First-principles data

1. P42/mnm phase of SnO2 containing 1.7×10²¹ arsenic atoms per cm³ in place of 6.25% of its tin atoms, periodic dopants in the neutral charge state, lattice vectors of the r2SCAN-relaxed undoped host, spin-orbit effects omitted: LAK on r2SCAN geometries (remark: the same calculation in HSE06 missed its lab check; the mass is rough, as the band is strongly mixed) optical m* for n-type carriers 0.472 m0, unscreened plasma energy ħω_p 2.24 eV
2. GaN (P63mc) with Ge on 6.25% of the Ga sites (2.7×10²¹ cm⁻³), periodic array of neutral dopants, at the undoped r2SCAN lattice, no spin-orbit coupling: HSE06 on r2SCAN geometries (remark: this method missed its lab check) optical m* for n-type carriers 0.586 m0, unscreened plasma energy ħω_p 2.54 eV
3. c-Si (Fd-3m) containing 1.5×10²¹ Te atoms per cm³ on lattice sites (3.12 at.%), periodic dopants in the neutral charge state, lattice vectors of the r2SCAN-relaxed undoped host, spin-orbit effects omitted: DFT-r2SCAN (remark: the same calculation in HSE06 missed its lab check; the mass is rough, as the band is strongly mixed) optical m* for n-type carriers 0.382 m0, unscreened plasma energy ħω_p 3.34 eV
4. 2H-MoSe2 (space group P63/mmc) doped with 2.0×10²¹ cm⁻³ rhenium occupying 12.5% of the molybdenum sites, non-SOC calculation, bulk layered phase, ordered array of charge-neutral dopants, undoped lattice constants from r2SCAN+rVV10: LAK on r2SCAN+rVV10 geometries (remark: the same calculation in HSE06 missed its lab check; the band is ill-defined at some k-points; the sampled k-points may miss some valleys) optical m* for n-type carriers 0.807 m0, unscreened plasma energy ħω_p 1.86 eV
5. heavily doped InGaZnO4 (R3m) in which 3.1×10²¹ aluminum atoms per cm³ replace 25% of the zinc atoms, crystalline, Ga and Zn in distinct layers, ordered neutral dopants, lattice constants fixed at pristine r2SCAN values, SOC neglected: TASK on r2SCAN geometries (remark: the same calculation in HSE06 missed its lab check) optical m* for n-type carriers 0.658 m0, unscreened plasma energy ħω_p 2.54 eV
6. P6₃mc phase of ZnO with 2.08% of its zinc atoms replaced by germanium (8.8×10²⁰ cm⁻³), periodic dopants in the neutral charge state, lattice vectors of the r2SCAN-relaxed undoped host, spin-orbit effects omitted: TASK on r2SCAN geometries (remark: the same calculation in HSE06 missed its lab check) optical m* for n-type carriers 0.507 m0, unscreened plasma energy ħω_p 2.19 eV
7. Si (Fd-3m) doped with 1.85 at.% substitutional Te (9.2×10²⁰ cm⁻³), periodic dopants in the neutral charge state, lattice vectors of the r2SCAN-relaxed undoped host, spin-orbit effects omitted: LAK on r2SCAN geometries (remark: the same calculation in HSE06 missed its lab check; the mass is rough, as the band is strongly mixed) optical m* for n-type carriers 0.449 m0, unscreened plasma energy ħω_p 2.38 eV
8. heavily phosphorus-doped 3C-SiC (F-43m, doping concentration 3.0×10²¹ cm⁻³, 6.25% C-site substitution), periodic dopants in the neutral charge state, lattice vectors of the r2SCAN-relaxed undoped host, spin-orbit effects omitted: HSE06 on r2SCAN geometries (remark: this method missed its lab check) optical m* for n-type carriers 0.387 m0, unscreened plasma energy ħω_p 3.28 eV